According to TASK, a •N≡Ga3 dangling bond with an added F, near the interface of Si3N4 on polar-face GaN (at a depth of 1.1 Å in GaN, measured from interface 2 between its N face (000-1) and Si3N4) (remark: one site in one model; shallow levels aren't counted; a lower structure may be missing; the passivant doesn't stay bonded at the defect; the defect moves or rebonds away from this site) has an equilibrium charge state with EF = E_VBM of GaN of 0.00 e and a stable defect charge state at EF = EC of GaN of -2 e.

According to HISS, Ca on Ga's site near the interface of Al2O3 on GaN(0001) (3.3 Å into the GaN from interface 1, the Ga face, (0001), of GaN against Al2O3) (remark: one site in one model; shallow levels aren't counted) has an equilibrium charge state with EF = E_VBM of GaN of 1 e and a stable defect charge state at EF = EC of GaN of -1 e.

According to DFT (r2SCAN), an N dangling bond backed by three Ga, with the N replaced by S, near the SiO2/polar GaN interfaces (at a depth of 1.1 Å in GaN, measured from interface 2 between its N face (000-1) and SiO2) (remark: one site in one model; shallow levels aren't counted; the defect moves or rebonds away from this site) has an equilibrium charge state with EF = E_VBM of GaN of 2 e and a stable defect charge state at EF = EC of GaN of 0.00 e.